First-principles data

compound	space group	case	functional	remark	result	expt.
ordered InP0.75As0.25	No. 166	O(i)[0] defect, 32-atom host supercell	PBEsol	-	displacement d_max of the most displaced host atom 0.852 Å	-
6H-ZnS	-	Va(S)[0] defect (site 1 of 3), 36-atom host supercell	PBE	-	calculated max. energy gap near EF 1.839 eV; calculated energy gap between occupied and unoccupied states 1.839 eV	undoped ZnS (6H, P63mc): band gap 3.84 eV
zinc-blende HfC (110) surface	No. 216	t_film = 14.1 Å	PET-OMAD-S (machine-learned potential)	-	surface energy σ 2.00 J m-2	HfC (phase not stated): mean surface energy 1.825 J/m² (1773 K, multiphase equilibrium)
ZnCuYP2	No. 156	Sr(Y) defect, site fraction 1/6	LDA	doubtful: it includes the strain energy of another functional's geometry	substitutional energy 1.07 eV	-
YLuO3	No. 156	-	PBEsol	-	lattice parameter a 3.583 Å; lattice parameter c 5.716 Å	-
BeBr2	No. 152	B(Be) defect, site fraction 1/9	HSE06@PBE	-	calculated energy gap between occupied and unoccupied states 2.642 eV; total spin moment ms of the cell 1 μ_B; highest spin magnetic moment among all atomic sites 0.167 μ_B	-
ordered Hg0.5Zn0.5Te (11-20) surface	No. 156	t_film = 8.9 Å	PBEsol	-	average nearest-neighbour interatomic distance 2.640 Å; slab thickness d between the centres of the outermost atoms 7.406 Å; shortest interatomic distance d_min 2.569 Å	-
tetragonal rutile VO2 (100) surface	-	t_film = 11.4 Å	PBE+U	doubtful: it includes the strain energy of another functional's geometry	surface energy σ 0.62 J m-2	-